| compound | system | functional | remark | result |
|---|---|---|---|---|
| H_i in a-In-Sn-Zn-O (In:Sn:Zn = 4:1:1) | sample #5, 150 atoms | r²SCAN + transition-state theory | a learned potential made the glass; the activation energy is too high, to judge by measurements on In-Ga-Zn oxides | lg(D / cm² s⁻¹) at 100 °C for q = +1 -17.8; lg(D / cm² s⁻¹) at 200 °C for q = +1 -14.3; lg(D / cm² s⁻¹) at 300 °C for q = +1 -12.1; lg(D / cm² s⁻¹) at 400 °C for q = +1 -10.5 |
| H interstitial defect in a low-density amorphous InGaZnO₄ network (4.75 g cm⁻³) | sample-averaged | DD-PBE0 + transition-state theory with r²SCAN prefactors | a learned potential made the glass; the activation energy is too high, to judge by measurements | log10 of the defect diffusion coefficient in cm²/s at 100 °C, with the Fermi level at the CBM and trapping at charge -1 -29.8; log10 of the defect diffusion coefficient in cm²/s at 200 °C, with the Fermi level at the CBM and trapping at charge -1 -23.8; log10 of the defect diffusion coefficient in cm²/s at 300 °C, with the Fermi level at the CBM and trapping at charge -1 -19.8; log10 of the defect diffusion coefficient in cm²/s at 400 °C, with the Fermi level at the CBM and trapping at charge -1 -17.1 |